Computed values

a-Si3N4 with 4.3 NH2/nm² and 4.3 NH/nm², reaction N-H* + MoO2(acac)2 → N-MoO2(acac)* + Hacac (MoO2(acac)2 = bis(acetylacetonato)dioxomolybdenum) at a full inhibitor layer of acetic acid (bound by AcOH + NH2* → C2H3O2* + NH3; 4.3 per nm²), less one molecule per cell,, at a gas pressure of 10 Pa, in a 1.16 nm² simulation cell by transition-state theory on r2SCAN+rVV10 (remark: not checked against measurements; crowded by its periodic images; its edge-sharing tetrahedra may be unusually reactive; one patch of a glass that a learned potential made; the slab has a lower form; with estimated vibrations) -> log₁₀ of the net reaction rate per surface site (s⁻¹) at 150 °C, side reactions ignored -7.7, log₁₀ of the net reaction rate per surface site (s⁻¹) at 250 °C, side reactions ignored -7.0, log₁₀ of the net reaction rate per surface site (s⁻¹) at 350 °C, side reactions ignored -6.5
bare Ru(0001), reaction HfCp2Cl2 → C10H9Cl2Hf* + H* (by C-H scission; HfCp2Cl2 = dichlorobis(cyclopentadienyl)hafnium) at a full inhibitor layer of butanethiol (bound by BuSH → C4H9S* + ½ H2; 5.7 per nm²), less one molecule per cell,, 1.57 nm² cell, gas at 10 Pa by transition-state theory on optB88-vdW//r2SCAN+rVV10 (remark: not checked against measurements; an unconfirmed saddle; assumes that the H is carried off; with estimated vibrations) -> log₁₀ of the net reaction rate per surface site (s⁻¹) at 150 °C, side reactions ignored -10.3, log₁₀ of the net reaction rate per surface site (s⁻¹) at 250 °C, side reactions ignored -8.7, log₁₀ of the net reaction rate per surface site (s⁻¹) at 350 °C, side reactions ignored -7.5
amorphous SiO2 with 4.1 OH/nm², reaction O-H* + SiHCl3 → O-SiCl3* + H2, at a gas pressure of 10 Pa, in a 1.45 nm² simulation cell by transition-state theory on HSE06-D3(BJ)//r2SCAN+rVV10 (remark: r2SCAN+rVV10 missed its lab check on sticking probabilities; one patch of a glass that a learned potential made; the slab has a lower form; with estimated vibrations) -> log₁₀ of the net reaction rate per surface site (s⁻¹) at 150 °C, side reactions ignored -8.5, log₁₀ of the net reaction rate per surface site (s⁻¹) at 250 °C, side reactions ignored -7.2, log₁₀ of the net reaction rate per surface site (s⁻¹) at 350 °C, side reactions ignored -6.3, log₁₀ of the net reaction rate per surface site (s⁻¹) at 450 °C, side reactions ignored -5.7
bare tungsten(110), reaction [C4H10O3P]* + Mo(CO)6 → [C4H10O3P]Mo(CO)5* + CO at a full inhibitor layer of butylphosphonic acid (bound by BuPO3H2 → PC4H10O3* + ½ H2; 5.4 per nm²), less one molecule per cell,, at a gas pressure of 10 Pa, in a 1.48 nm² simulation cell by transition-state theory on r2SCAN+rVV10 (remark: not checked against measurements; a higher saddle may lie on the way; from a constrained structure, not a true saddle; the reference layer relaxed to a lower form; the separated products may be too high; with estimated vibrations) -> log₁₀ of the net reaction rate per surface site (s⁻¹) at 150 °C, side reactions ignored -19.2, log₁₀ of the net reaction rate per surface site (s⁻¹) at 250 °C, side reactions ignored -16.0, log₁₀ of the net reaction rate per surface site (s⁻¹) at 350 °C, side reactions ignored -13.8